First-principles data

compound; space group; system; theory; remark; result
gas-phase abstraction reaction between Rh(EtCp)(CO)2 and OH yielding Rh(cyclo[C(CH2CH2)CHCHCHCH])(CO)2 plus H2O; -; -; transition-state theory with Eckart tunneling on PBE0-D3(BJ)//ωB97X-D3(BJ); not checked against measurements; "log10 of the high-pressure-limit rate constant (cm³ molecule⁻¹ s⁻¹) at 100 °C -11.2; log10 of the high-pressure-limit rate constant (cm³ molecule⁻¹ s⁻¹) at 200 °C -11.7; log10 of the high-pressure-limit rate constant (cm³ molecule⁻¹ s⁻¹) at 300 °C -12.0; log10 of the high-pressure-limit rate constant (cm³ molecule⁻¹ s⁻¹) at 400 °C -12.1"
SiH3SiH2SiH2 on (CH3)3CN-precovered (2.4 nm⁻²) Si-terminated tetragonal MoSi2(112); -; lateral cell area: 1.65 nm²; r2SCAN+rVV10//rev-vdW-DF2; "the same calculation in rev-vdW-DF2 missed its lab check on clean surfaces; the clean surface's cell may differ in width"; change in adsorbate binding energy from the clean surface (positive = weakened, negative = strengthened) 0.59 eV
the reaction SiH3CH3* → SiH2CH3* + H* on Si-terminated PtSi(011) (axes b < a < c) precovered with 7.6 F per nm²; -; 1.58 nm² cell; harmonic transition-state theory on RPBE//rev-vdW-DF2; "the layer has a lower arrangement that the search missed; the saddle has no imaginary mode on a rigid slab; the surface itself rearranges; counts from the reactant's rearranged layer; the top may be too high, as its layer is in a higher form than the reactant's; may include a further rebuilding of the surface; any barrier to entering the layer is left out"; log10(sr) at 300 °C, with sr the reactive sticking coefficient without blocking by the layer -13.1
beta-Si3N4; -; Mg–Hf complex (Mg_Si–Hf_Si), in the q = 0 charge state; r2SCAN; -; "q_Bader(N) for one atom 3.2 Å from the defect center -2.31 e; 2-atom average QTAIM charge for the lower-valued of 2 kinds of N site 3.3 Å from the defect centre -2.30 e; q_Bader(N) for one atom 3.3 Å from the defect center (higher of 2 distinct values at this distance) -2.13 e; q_Bader(Si) for one atom 3.4 Å from the defect center 3.06 e; mean Bader charge on 2 Si atoms at 4.0 Å from the defect centre 3.09 e; mean Bader charge on 2 Si atoms at 4.4 Å from the defect centre 3.08 e"
elementary step Ir(CH2CHCH2)(CO)3* → Ir(CH2CHCH2)(CO)2* + CO* over Ir(211) in the presence of 2.2 preadsorbed CH2CHCH2 species per nm²; -; lateral cell area: 1.82 nm²; harmonic transition-state theory on r2SCAN+rVV10//rev-vdW-DF2; "the same calculation in rev-vdW-DF2 missed its lab check on clean surfaces' barriers; may be too fast, as any rise to the separated fragments isn't counted"; log10(sr) at 300 °C, with sr the reactive sticking coefficient without blocking by the layer 0.0
Ni* on Si-terminated NiSi2(111) with Cl preadsorbed at a coverage of 5.2 nm⁻²; -; lateral cell area: 1.15 nm²; rev-vdW-DF2; this method missed its lab check on clean surfaces; "formation energy referenced to solid Ni -0.49 eV; change in adsorbate binding energy from the clean surface (positive = weakened, negative = strengthened) -0.21 eV"
MoHCp(CO)3 adsorbed on Mo(110) precovered with 1.7 (Cp) per nm²; -; lateral cell area: 1.75 nm²; optB88-vdW//rev-vdW-DF2; "the same calculation in rev-vdW-DF2 missed its lab check on clean surfaces; an adsorbed state may be short-lived; it may split as it lands"; adsorption energy E_ads (negative = bound) -5.43 eV
protolytic ligand substitution of MoBr4(g) with (CH3)3CNH2(g) that produces Mo((CH3)3CNH)Br3(g) and releases HBr(g); -; -; transition-state theory with Eckart tunneling on PW6B95-D3(BJ)//ωB97X-D3(BJ); the same calculation in ωB97M-V missed its lab check on rates; "log10 of the high-pressure-limit rate constant (cm³ molecule⁻¹ s⁻¹) at 100 °C -20.6; log10 of the high-pressure-limit rate constant (cm³ molecule⁻¹ s⁻¹) at 200 °C -19.4; log10 of the high-pressure-limit rate constant (cm³ molecule⁻¹ s⁻¹) at 300 °C -18.5; log10 of the high-pressure-limit rate constant (cm³ molecule⁻¹ s⁻¹) at 400 °C -18.0"
reaction Ni(iPr-amd)2* → Ni(CH3CH(CH3)NC(CH2)NCH(CH3)CH3)(iPr-amd)* + H* on Ni/Si-terminated NiSi(111) precovered with 3.9 I per nm²; -; 1.54 nm² cell, iPr-amd: N,N'-diisopropylacetamidinate; rev-vdW-DF2; "this method missed its lab check on clean surfaces' barriers; the barrier may be too high, as the path starts above the reactants' lowest state; it binds differently on the clean surface"; transition-state energy relative to that on the clean surface, both referenced to the gas phase 2.78 eV
N_O point defect close to the interface of amorphous Al2O3 on amorphous InGaZnO4; -; 5.2 Å into the amorphous Al2O3 from interface 2, at a site bonded to 3 Al, Fermi level at the VBM of amorphous InGaZnO4, against N2 molecules and O2 molecules; r2SCAN; "one site in one model; includes a wider rearrangement of the stack; not converged with the cell's size; an unsure charge correction; not checked against measurements"; "defect formation energy in charge state +5 -0.24 eV; defect formation energy in charge state +3 2.37 eV"
amorphous In-Ga-Zn oxide (In:Ga:Zn = 10:1:1); -; "O atom (bonded to 3 In and 1 Zn; 3.07 Å from the defect) at an O vacancy with one H 2.5 Å away (charge -1; as H on metal; the missing O was bonded to 3 In and 1 Ga; the metals nearest to the vacant site are Ga at 1.6 Å, In at 2.1 Å, In at 2.2 Å, In at 2.4 Å and In at 3.6 Å)"; HSE06 on r2SCAN geometries; "such values missed their lab check; a learned potential made the glass; the structure isn't a minimum in HSE06; metals trap two of the electrons, and in HSE06 such forms are almost never as stable as charge +1"; ¹⁷O quadrupole coupling constant (C_Q) 3.37 MHz
reaction CH3OH* → CH3* + OH* on Ru(0001) precovered with 1.9 (MeCp) per nm²; -; lateral cell area: 1.59 nm²; rev-vdW-DF2; not checked against measurements; reaction energy with each species adsorbed separately -0.97 eV
breaking of the Ga-Sb bond in a cluster model of GaSb, Ga(OH)2(H2O)-SbH2, on reaction with HBr in the aqueous phase; -; pathway with the new ligand coordinating to the metal first, 3 additional explicit waters, preformed etchant complex at 1 mol/L; LC-ωPBE-D3(BJ)/SMD//B3LYP-D4; "this method missed its lab check; the change with temperature is unreliable; the metal has fewer neighbors than in many solids, so may react far more easily than its film; the metal may hold too few waters; ωB97M-V's barriers on metals are below measured ones"; log10 of the per-bond transition state theory rate in s⁻¹ at 80 °C with 1 M preformed etchant complex -1.1
amorphous In-Ga-Zn oxide (In:Ga:Zn = 2:3:1); -; "H atom (neighbours Ga at 1.82 Å (which has 4 O), In at 1.87 Å (5 O); nearest O at 2.50 and 2.65 Å) at an O vacancy holding one H (charge 0; as H on metal; the missing O was bonded to 1 In and 2 Ga; nearest metals Ga at 1.7 Å, In at 2.2 Å, Ga at 2.4 Å, Ga at 3.4 Å and Ga at 3.8 Å)"; LAK on r2SCAN geometries; "not checked against measurements; a learned potential made the glass; this form is never the stable one in HSE06"; "¹H Fermi contact hyperfine coupling 17.8 MHz; ¹H A-tensor principal value (smallest by absolute value) 16.6 MHz; intermediate-magnitude principal value of the ¹H hyperfine tensor 17.1 MHz; largest-magnitude principal value of the ¹H hyperfine tensor 19.7 MHz"
Si; -; substitutional S dopant (S_Si), with 1 × 10²⁰ cm⁻³ of charge-neutral defects; PBEsol (partly with r2SCAN force constants) + T-matrix and Boltzmann transport; "the same calculation in r2SCAN missed its lab check; rough, as its electronic state depends on the k-points; the force constants are rough; sensitive to a small gap between the defect's levels"; "avg. phonon-defect scattering rate (ΔIFC only, f = 1 THz) 0.95 ns⁻¹; avg. phonon-defect scattering rate (ΔIFC only, f = 1.5 THz) 6.4 ns⁻¹; avg. phonon-defect scattering rate (ΔIFC only, f = 2 THz) 34 ns⁻¹; avg. phonon-defect scattering rate (ΔIFC only, f = 3 THz) 190 ns⁻¹; avg. phonon-defect scattering rate (ΔIFC only, f = 4 THz) 97 ns⁻¹; avg. phonon-defect scattering rate (ΔIFC only, f = 6 THz) 110 ns⁻¹"
Si vacancy near the Si4O5N2/Si(001) interface; -; 5.1 Å into Si from interface 1, 4-fold Si-coordinated site; HSE06; "one site in one model; one charge is only metastable; a nearby site is lower; a lower state of another sort isn't counted; this method missed its lab check"; "optical (vertical) transition level ε_opt(0→-1) above the valence band edge of Si 1.39 eV; energy gained by relaxing the defect in charge state -1 from the geometry of charge state 0 0.24 eV; optical (vertical) transition level ε_opt(-1→0) above the valence band edge of Si 0.87 eV; energy gained by relaxing the defect in charge state 0 from the geometry of charge state -1 0.28 eV; configuration coordinate displacement ΔQ for the 0/-1 transition 3.1 amu^½ Å"
gas-phase reaction Co(CO)3(NO) → Co(CO)3 + NO; -; -; CCSD(T)//PBE0-D3(BJ); "not checked against measurements; a large T1 diagnostic; the program warned about an electronic state"; bond strength as the dissociation enthalpy at T = 298 K 246.4 kJ/mol
the reaction cyclo[C(CHC)CH(O)CHCHCH]* → cyclo[C(CHC)CH(O)CHCCH]* + H* on Rh(100); -; -; r2SCAN+rVV10//rev-vdW-DF2; the same calculation in rev-vdW-DF2 missed its lab check; forward activation barrier from the adsorbed reactant 0.99 eV
reaction Zr(CH3)2Cp2(g) + 2 SiH4(g) → ZrSi2(s) + CpH(g) + 7/2 C2H4(g) + 2 H2(g); -; -; rev-vdW-DF2; this method missed its lab check, putting depositions too far uphill; "electronic contribution to the reaction energy 0.91 eV; ΔG_rxn (200 °C, each gas at 1 bar) -1.31 eV; ΔG_rxn (300 °C, each gas at 1 bar) -1.79 eV; ΔG_rxn (400 °C, each gas at 1 bar) -2.27 eV"
ZnO(10-10) (wurtzite), fluorinated, 11.9 F per square nanometre; -; "surface Zn atom (bonded to F and 2 O, and to Cl of the adsorbate; 1.0 Å below the adsorbate-free surface's top heavy atom) beside reacted SiCl4 (split into Cl3Si (on O) and Cl (on Zn)), areal coverage of 0.75 per square nanometer"; HSE06 ΔSCF on r2SCAN+rVV10 geometries; "its lab check passed, but had no case like this; the surface is metastable, as it has a lower form; its calibration, in a metal, may not carry over; other products may be lower"; Zn 2p3/2 binding energy (referenced to the vacuum level of the adsorbate-free surface, calibrated to one measured line) 1028.84 eV
gaseous MnCp(CO)(NCMe)⁻; -; rearranged, anion of: (acetonitrile)(carbonyl)(cyclopentadienyl)manganese; ωB97M-V//ωB97X-D3(BJ); "a ground state's spin is unsure; spin-contaminated"; spin multiplicity of the ground state 4
the reaction HCHO* → CH2* + O* on Al/Cu-terminated η2-CuAl(001) (axes b < c < a); -; -; rev-vdW-DF2; this method missed its lab check; "forward activation barrier from the adsorbed reactant 0.96 eV; apparent activation energy relative to the gas-phase reactant -1.22 eV"
non-crystalline In–Ga–Zn oxide with [In]:[Ga]:[Zn] = 3:2:1; -; "In atom (neighbours O at 2.10, 2.12, 2.14, 2.15 and 2.18 Å; nearest metal Zn at 3.10 Å; 4.58 Å from the defect) at an O vacancy with one H 3.3 Å away (charge 0; as H on metal; the missing O was bonded to 1 Ga and 3 Zn; the metals nearest to the vacant site are Ga at 1.7 Å, In at 1.9 Å, Zn at 2.2 Å, Ga at 3.3 Å and In at 3.8 Å)"; LAK on r2SCAN geometries; "a learned potential made the glass; this form is never the stable one in HSE06"; "s-orbital spin population in the atom's PAW sphere 0.002 electrons; spin-up minus spin-down p occupancy of the atom's PAW sphere 0.002 electrons; d-projected spin population within the atomic PAW sphere 0.001 electrons"
initially bare amorphous HfO2 surface with O replaced by 2 Br (0.8 per nm²); -; recoil ejection of Hf from the surface, kick along the outward normal to the Hf atom, which has 5 Hf-O and 1 Hf-Br bonds to the surface and lies 1.65 Å below the highest atom, 1.19 nm² cell at 0 K, one trajectory after a recoil of 19.2 eV, the departing fragment being the kicked atoms with any ligands that hung on them, less any that have broken away; r2SCAN molecular dynamics; a learned potential made the glass; "sphere-projected magnetic moment of the leaving fragment at 13.1 fs 0.00 Bohr magnetons; sphere-projected magnetic moment of the leaving fragment at 23.93 fs 0.00 Bohr magnetons; sphere-projected magnetic moment of the leaving fragment at 38.11 fs 0.00 Bohr magnetons; sphere-projected magnetic moment of the leaving fragment at 50.96 fs 0.00 Bohr magnetons; sphere-projected magnetic moment of the leaving fragment at 67.31 fs 0.00 Bohr magnetons; sphere-projected magnetic moment of the leaving fragment at 85.09 fs 0.00 Bohr magnetons"
bare GaN(10-10); -; ordered monolayer of the carboxylic acid C13H23F3O2 (R-COOH → RCOO* + H*, R = 12,12,12-trifluorododecyl, H* on a surface anion), 3.04 molecules per nm², 1 per cell; BEEF-vdW on rev-vdW-DF2 geometries; "this kind of calculation missed its lab check; such changes were mostly too negative"; work function shift ΔΦ on coating (vacuum-level step, excluding band bending) -0.69 eV
MoO2Br2* → MoO2Br* + Br* on the Si-terminated Mo3Si(110) surface with 7.4 CH3/nm² preadsorbed; -; lateral cell area: 1.35 nm²; harmonic transition-state theory on optB88-vdW//rev-vdW-DF2; "the same calculation in rev-vdW-DF2 missed its lab check on clean surfaces' barriers; the layer has a lower arrangement that the search missed; the surface itself rearranges; the layer rearranges into a higher form than its reference, and a lower one may exist; may be too fast, as any rise to the separated fragments isn't counted"; log10(sr) at 300 °C, with sr the reactive sticking coefficient without blocking by the layer -9.4
fluorinated rutile GeO2 (110) facet (initially 5.6 bridging and 5.6 terminal F/nm²) at a surface uptake of 7.5 HF/nm²; -; A = 1.07 nm² per surface cell; HSE06//r2SCAN+rVV10; "a rebuilt layer, which a real surface needn't reach; sensitive to the slab's thickness"; "highest occupied energy level in the top half of the slab with respect to vacuum -10.19 eV; LUMO level of the upper half of the slab relative to vacuum -6.11 eV"
low-cristobalite SiO2(101) carrying 4.9 single (Q³) SiOH groups per 100 Å²; -; "reaction O-Si(OEt)3* + OH → O-Si(OEt)2(OCHMe)* + H2O (hydrogen abstraction by a radical; following O-H* + Si(OEt)4 → O-Si(OEt)3* + EtOH; the grafted Si is bonded to one O of the surface), lateral cell size 1.63 nm²"; HSE06-D3(BJ)//r2SCAN+rVV10 with a CCSD(T) cluster correction; "not checked against measurements; no saddle was found"; overall energy barrier including desorption (largest rise from any state to a subsequent one) 0.62 eV
non-crystalline In–Ga–Zn oxide with [In]:[Ga]:[Zn] = 3:1:1; -; Ga atom (bonded to 5 O at 1.88 to 2.16 Å), pristine, quenched model 5; LAK on r2SCAN geometries; "such values missed their lab check; a learned potential made the glass"; ⁷¹Ga quadrupole coupling C_Q (eQV_zz/h) 11.2 MHz
rutile SnO2; P42/mnm; N on O's site next to Sb on Sn's site, charge +1, spin 1/2, about Cs symmetry, nucleus: Sn with 6 O at 2.05 to 2.09 Å, 4.71 Å from the atom with the most spin; r2SCAN on HSE06 geometries; -; N↑ − N↓ in the atom's Voronoi cell -0.001 electrons
Hf(NMe2)4 adsorbed on bare zinc-blende ZnS(110); -; non-dissociative adsorption, θ = 0.82 nm⁻²; r2SCAN+rVV10; -; "total Bader charge summed over the adsorbate atoms, net of nuclear charge 0.17 e; vacuum level shift upon adsorption -1.18 eV"
reaction Co(EtCp)2(g) + 14 O2(g) → Co(s) + 14 CO2(g) + 9 H2(g); -; -; rev-vdW-DF2; this method missed its lab check, putting depositions too far uphill; "electronic contribution to the reaction energy -54.68 eV; ΔG_rxn (200 °C, each gas at 1 bar) -60.09 eV; ΔG_rxn (300 °C, each gas at 1 bar) -60.96 eV; ΔG_rxn (400 °C, each gas at 1 bar) -61.86 eV"